DFT results

HSE06 predicts that Cl on O's site in cubic Sc2O3 (Ia-3) (remark: this method missed its lab check on levels) has a zero-phonon energy for hole capture at a centre of charge 0 of 5.07 eV, a Franck–Condon relaxation energy on hole trapping by the 0 charge state of 1.12 eV, a mean phonon energy E_ph for capture of a hole by the 0 charge state of 62 meV, a lower bound on the Huang–Rhys factor S for hole capture in charge state 0 of 18.1, a crossing-point barrier for nonradiative multiphonon hole capture by the center in charge state 0 of 3.49 eV and an emission peak energy for radiative hole capture in charge state 0 of 3.95 eV. r2SCAN with HSE06 band edges gives interstitial As in 3C-SiC (F-43m) (remark: a lower state may be missing; the guest may have taken a host atom's site) a zero-phonon energy for hole capture at a centre of charge +1 of 1.23 eV, a Franck–Condon relaxation energy on hole trapping by the +1 charge state of 0.37 eV, a mean phonon energy E_ph for capture of a hole by the +1 charge state of 122 meV, a lower bound on the Huang–Rhys factor S for hole capture in charge state +1 of 3.1, a crossing-point barrier for nonradiative multiphonon hole capture by the center in charge state +1 of 0.50 eV and an emission FWHM at 300 K for hole capture in charge state +1 of 0.51 eV. r2SCAN with HSE06 band edges + a polaron self-interaction correction predicts that Sc on Hf's site in monoclinic HfO2 (P21/c) (remark: a charge may not be stable; this method missed its lab check on levels) has a zero-phonon energy for electron capture at a centre of charge 0 of 4.88 eV, a relaxation energy for electron capture in charge state 0 of 1.06 eV, a ⟨ħω⟩ (e⁻ capture, initial q = 0) of 51 meV, a Huang–Rhys factor S (lower bound, electron capture, q = 0) of 20.9, a classical nonradiative multiphonon (NMP) barrier for electron capture in charge state 0 of 3.45 eV and an emission bandwidth at 300 K for electron capture by a center of charge 0 of 0.63 eV. r2SCAN+rVV10 with HSE06 band edges predicts that a Gd-on-Mo substitution (GdMo) in 2H-moly disulfide (P63/mmc, #194) (remark: not converged with the cell's size; the carriers may be the host's own; this method missed its lab check on levels) has a zero-phonon energy for electron capture at a centre of charge 0 of 1.31 eV, a relaxation energy for electron capture in charge state 0 of 0.04 eV and an emission bandwidth at 300 K for electron capture by a center of charge 0 of 0.10 eV. HSE06 predicts that an As-on-O substitution (AsO) in ordered Hf0.5Zr0.5O2 (P21, #4) (chemically ordered alloy, host site 2a with 2 Zr/1 Hf/1 O coordination, d_avg = 2.21 Å) (remark: a charge may not be stable; not checked against measurements) has a zero-phonon energy for hole capture at a centre of charge -1 of 3.32 eV, a Franck–Condon relaxation energy on hole trapping by the -1 charge state of 0.90 eV, a mean phonon energy E_ph for capture of a hole by the -1 charge state of 60 meV, a lower bound on the Huang–Rhys factor S for hole capture in charge state -1 of 15.1, a crossing-point barrier for nonradiative multiphonon hole capture by the center in charge state -1 of 1.63 eV and an emission peak energy for radiative hole capture in charge state -1 of 2.42 eV. r2SCAN with HSE06 band edges gives a Co interstitial (Co_{i}) in m-zirconium(IV) oxide (remark: a lower state may be missing) a zero-phonon energy for hole capture at a centre of charge +1 of 3.06 eV, a Franck–Condon relaxation energy on hole trapping by the +1 charge state of 1.09 eV, a mean phonon energy E_ph for capture of a hole by the +1 charge state of 63 meV, a lower bound on the Huang–Rhys factor S for hole capture in charge state +1 of 17.5, a crossing-point barrier for nonradiative multiphonon hole capture by the center in charge state +1 of 0.89 eV and an emission FWHM at 300 K for hole capture in charge state +1 of 0.67 eV. r2SCAN with HSE06 band edges + a polaron self-interaction correction predicts that an In-on-Ta substitution (InTa) in B-ditantalum pentoxide has a zero-phonon energy for electron capture at a centre of charge -1 of 3.48 eV, a relaxation energy for electron capture in charge state -1 of 1.44 eV, a ⟨ħω⟩ (e⁻ capture, initial q = -1) of 53 meV, a Huang–Rhys factor S (lower bound, electron capture, q = -1) of 27.3, a classical nonradiative multiphonon (NMP) barrier for electron capture in charge state -1 of 0.73 eV and an emission bandwidth at 300 K for electron capture by a center of charge -1 of 0.74 eV. HSE06 gives a C interstitial (C_{i}) in aluminium antimonide (AlSb) (F-43m, #216) (remark: a lower state may be missing; a charge may not be stable; this method missed its lab check on levels) a zero-phonon energy for hole capture at a centre of charge -1 of 1.00 eV. HSE06 predicts that a Ni-on-Ge substitution (NiGe) in ordered Ge0.25Si0.75 (P-4m2, #115) (atomically ordered alloy) (remark: this method missed its lab check on levels) has a zero-phonon energy for hole capture at a centre of charge -1 of 0.62 eV, a Franck–Condon relaxation energy on hole trapping by the -1 charge state of 0.16 eV, a mean phonon energy E_ph for capture of a hole by the -1 charge state of 31 meV, a lower bound on the Huang–Rhys factor S for hole capture in charge state -1 of 5.2, a crossing-point barrier for nonradiative multiphonon hole capture by the center in charge state -1 of 0.33 eV and an emission peak energy for radiative hole capture in charge state -1 of 0.46 eV. r2SCAN with HSE06 band edges predicts that Rh on Ga's site in CuAu-ordered GaAlAs2 (P-4m2) (an ordered alloy) has a zero-phonon energy for hole capture at a centre of charge -1 of 0.93 eV, a Franck–Condon relaxation energy on hole trapping by the -1 charge state of 0.12 eV, a mean phonon energy E_ph for capture of a hole by the -1 charge state of 28 meV, a lower bound on the Huang–Rhys factor S for hole capture in charge state -1 of 4.1, a crossing-point barrier for nonradiative multiphonon hole capture by the center in charge state -1 of 1.39 eV and an emission FWHM at 300 K for hole capture in charge state -1 of 0.19 eV. DD-RSH-CAM predicts that a Na-on-Al substitution (NaAl) in YAG (yttrium aluminium garnet) (Ia-3d, #230) (Wyckoff 16a site, 6-fold coordinated by O, mean neighbour distance 1.92 Å) (remark: a lower state may be missing; a charge may not be stable) has a zero-phonon energy for electron capture at a centre of charge -1 of 5.54 eV, a relaxation energy for electron capture in charge state -1 of 1.48 eV, a ⟨ħω⟩ (e⁻ capture, initial q = -1) of 65 meV, a Huang–Rhys factor S (lower bound, electron capture, q = -1) of 22.7, a classical nonradiative multiphonon (NMP) barrier for electron capture in charge state -1 of 2.79 eV and an emission maximum assuming radiative electron capture by a center of charge -1 of 4.06 eV. DD-RSH-CAM gives a Li-on-Sn substitution (LiSn) in tetragonal rutile tin(IV) oxide a zero-phonon energy for hole capture at a centre of charge -2 of 2.79 eV, a Franck–Condon relaxation energy on hole trapping by the -2 charge state of 1.30 eV, a mean phonon energy E_ph for capture of a hole by the -2 charge state of 55 meV, a lower bound on the Huang–Rhys factor S for hole capture in charge state -2 of 23.5, a crossing-point barrier for nonradiative multiphonon hole capture by the center in charge state -2 of 0.43 eV and an emission peak energy for radiative hole capture in charge state -2 of 1.50 eV.